Within r2SCAN, BiIrO4 (P21/c, #14) is found to have a cell parameter a of 7.516 Å, a cell length b of 5.477 Å, a c of 7.425 Å, a calculated density of 10.25 g/cm³, a nearest-neighbor distance averaged over all atoms of 2.003 Å and a β angle of the conventional unit cell of 99.47 deg. Ga-site Si (site 1 of 3) in Al3Ga3ScN7 (R3m, #160) (8.33% Si doping) was studied in r2SCAN, where its cell parameter a equals 2.949 Å, its c equals 50.73 Å, its mean distance between the dopant and its 6 nearest neighbours equals 1.976 Å and its relative change in mean atomic volume equals -0.948 %. Bi2CsF7 (Cmmm, #65) was studied in HSE06, where its cell parameter a equals 7.308 Å, its cell length b equals 11.97 Å, its c equals 4.554 Å, its calculated density equals 5.703 g/cm³, its nearest-neighbor distance averaged over all atoms equals 2.399 Å and its shortest nearest-neighbor distance equals 2.283 Å. Se-site As (next to 4 Ca) in MgCa2BaSe4 (Cmcm, #63) (1-in-16 replacement) was studied in HSE06, where its cell parameter a equals 4.289 Å, its cell length b equals 14.44 Å, its c equals 14.72 Å, its mean distance between the dopant and its 4 nearest neighbours equals 2.954 Å and its relative change in mean atomic volume equals 0.668 %. Ca-site Sb in Ca2LiNa3N2I2 (Fmmm, #69) (1-in-6 replacement) was studied in PBEsol, where its cell parameter a equals 9.139 Å, its cell length b equals 8.991 Å, its c equals 10.57 Å, its mean distance between the dopant and its 2 nearest neighbours equals 2.156 Å and its relative change in mean atomic volume equals 3.468 %. Within r2SCAN, HfIn2SiO7 (Cm, #8) is found to have a cell parameter a of 6.610 Å, a cell length b of 8.806 Å and a c of 5.212 Å. Within r2SCAN, Au3Pt (C2/m, #12) is found to have a cell parameter a of 5.898 Å, a cell length b of 5.898 Å and a c of 8.318 Å. P substituting for Se (next to 4 Hg) in Mg3Hg2Se5 (I-4m2) (1 in 25) was studied in r2SCAN, where its cell parameter a equals 4.258 Å, its c equals 30.20 Å, its mean distance between the dopant and its 4 nearest neighbours equals 2.452 Å and its relative change in mean atomic volume equals -0.659 %.